crystal & space group & system & functional & remark & result \\
\hline
MIM structure with a monoclinic HfO$_{2}$(010) dielectric, TiN(001) electrodes and 3.7 × 10¹⁴ cm⁻² of excess O & - & Hf atom (bonded to 5 O at 1.94 to 2.14 Å; 2.0 Å from the defect's centre; 3.2 Å into the monoclinic HfO2(010) from the electrode's outer plane) at an O vacancy (2.0 Å into the monoclinic HfO2(010) from the electrode's outer plane) in a stack & PBEsol ΔSCF on r2SCAN geometries & atoms' shifts narrowly missed their lab check; one small model of the interface; includes a wider rearrangement of the stack; atoms move off their sites; the defect has rebonded away from its first site; without the defect, a final state screened by an electron from the metal, up to 1 eV under the poorly screened one; the frozen core made Hf's shifts 21% too large in test molecules & Hf 4f binding energy shift with respect to the same atom without the defect -0.22 eV; initial-state term of ΔE$_{B}$(Hf 4f) relative to the same atom in the defect-free model -0.30 eV; final-state contribution to the Hf 4f core-level shift relative to the same atom without the defect 0.08 eV \\
amorphous HfO$_{2}$ film on amorphous InGaZn$_{4}$O$_{7}$ & - & Hf atom (bonded to 5 O at 1.96 to 2.24 Å; 2.1 Å from the defect's centre; 0.6 Å into the amorphous HfO2 from the interface) at an O vacancy with added NH (charge +4; 0.4 Å into the amorphous InGaZn4O7 from the interface) in a stack & HSE06 ΔSCF & atoms' shifts narrowly missed their lab check; one small model of the interface; includes a wider rearrangement of the stack; atoms move off their sites; the passivant doesn't stay bonded at the defect; the frozen core made Hf's shifts 21% too large in test molecules & Hf 4f binding energy shift with respect to the same atom without the defect 0.44 eV \\
monoclinic HfO$_{2}$ & - & Rh$_\text{Hf}$, charge -3, atom: Hf with 7 O at 2.06 to 2.31 Å and 1 Rh at 2.70 Å, 2.7 Å from the defect & HSE06 ΔSCF on r2SCAN geometries & such values missed their lab check, which had only other elements; the frozen core may make Hf's shifts 10 to 20% too large & binding-energy shift of the Hf 4f photoemission peak from its position in the defect-free material -1.00 eV \\
HfO$_{2}$ on SiO$_{2}$/Si(110) & - & Hf atom (bonded to 6 O at 1.96 to 2.17 Å; 1.4 Å into the amorphous HfO2 from the SiO2/HfO2 interface nearest the channel's lower face) in a stack & PBEsol ΔSCF on HSE06 geometries & atoms' shifts narrowly missed their lab check; one small model of the interface; a final state kept from drawing electrons into an empty level; the frozen core made Hf's shifts 21% too large in test molecules & Hf 4f core-level shift with respect to the mean binding energy in the a-HfO$_{2}$ interior 0.07 eV; initial-state Hf 4f core-level shift with respect to the average line position inside the a-HfO$_{2}$ -0.05 eV; final-state term of ΔE$_{B}$(Hf 4f) relative to the mean line inside the a-HfO$_{2}$ 0.12 eV \\
amorphous HfO$_{2}$ film on amorphous Al$_{2}$O$_{3}$ & - & Hf atom (bonded to 1 H at 1.90 Å and 7 O at 2.00 to 2.73 Å; bonded to the added H; 1.1 Å into the amorphous HfO2 from the interface) at interstitial H (charge -1; 0.1 Å into the amorphous HfO2 from the interface) in a stack & HSE06 ΔSCF & atoms' shifts narrowly missed their lab check; one small model of the interface; includes a wider rearrangement of the stack; the frozen core made Hf's shifts 21% too large in test molecules & Hf 4f chemical shift from the average binding energy in the bulk-like region of the amorphous HfO$_{2}$ in the absence of the defect -0.20 eV \\
HfZrO4 & Pc & N on O's site next to a vacancy of O, polar orthorhombic phase, Hf and Zr in alternate (001) planes, charge -1, on the O site with 2 Hf at 2.12 to 2.24 Å and 2 Zr at 2.15 to 2.26 Å and the O site with 2 Hf at 2.13 to 2.25 Å and 2 Zr at 2.13 to 2.26 Å, atom: Hf with 5 O at 2.07 to 2.23 Å and 1 N at 2.13 Å, 2.1 Å from the defect & r2SCAN ΔSCF & such values missed their lab check, which had only other elements; the frozen core may make Hf's shifts 10 to 20% too large & binding-energy shift of the Hf 4f photoemission peak from its position in the defect-free material -1.00 eV; Hf 4f BE shift due to initial-state effects, relative to the perfect lattice -0.51 eV; final-state relaxation contribution to the Hf 4f BE shift from the perfect-lattice value -0.49 eV \\
amorphous HfO$_{2}$ film on amorphous SiO$_{2}$ & - & Hf atom (bonded to 6 O at 1.94 to 2.27 Å; 3.5 Å from the defect's centre; 1.2 Å into the amorphous HfO2 from the interface) at interstitial H (charge +1; 4.6 Å into the amorphous HfO2 from the interface) in a stack & r2SCAN ΔSCF on HSE06 geometries & atoms' shifts narrowly missed their lab check; one small model of the interface; the frozen core made Hf's shifts 21% too large in test molecules & Hf 4f chemical shift from the average binding energy in the bulk-like region of the amorphous HfO$_{2}$ in the absence of the defect 0.55 eV \\
amorphous Hf$_{0.5}$Zr$_{0.5}$O$_{2}$ film on amorphous SiO$_{2}$ & - & Hf atom (bonded to 7 O at 2.03 to 2.22 Å; 6.1 Å into the amorphous Hf0.5Zr0.5O2 from the interface) in a stack & PBEsol ΔSCF on HSE06 geometries & atoms' shifts narrowly missed their lab check; one small model of the interface; the frozen core made Hf's shifts 21% too large in test molecules & Hf 4f core-level shift with respect to the mean binding energy in the a-Hf$_{0.5}$Zr$_{0.5}$O$_{2}$ interior -0.10 eV; initial-state Hf 4f core-level shift with respect to the average line position inside the a-Hf$_{0.5}$Zr$_{0.5}$O$_{2}$ -0.10 eV; final-state term of ΔE$_{B}$(Hf 4f) relative to the mean line inside the a-Hf$_{0.5}$Zr$_{0.5}$O$_{2}$ 0.00 eV \\
amorphous HfO$_{2}$ film on amorphous In$_{2}$O$_{3}$ & - & Hf atom (bonded to 8 O at 2.10 to 2.35 Å; 4.4 Å into the amorphous HfO2 from the interface) in a stack & HSE06 ΔSCF & atoms' shifts narrowly missed their lab check; one small model of the interface; the frozen core made Hf's shifts 21% too large in test molecules & Hf 4f core-level shift with respect to the mean binding energy in the a-HfO$_{2}$ interior 0.09 eV \\
amorphous HfO2 on amorphous In3GaZn2O8 & - & Hf atom (bonded to 5 O at 1.90 to 2.10 Å; 4.5 Å from the defect's centre; 1.6 Å into the amorphous HfO2 from the interface) at an O vacancy with added H (charge +3; 0.3 Å into the amorphous HfO2 from the interface) in a stack & r2SCAN ΔSCF on HSE06 geometries & atoms' shifts narrowly missed their lab check; one small model of the interface; includes a wider rearrangement of the stack; atoms move off their sites; the passivant doesn't stay bonded at the defect; the frozen core made Hf's shifts 21% too large in test molecules & Hf 4f binding energy shift with respect to the same atom without the defect 0.72 eV \\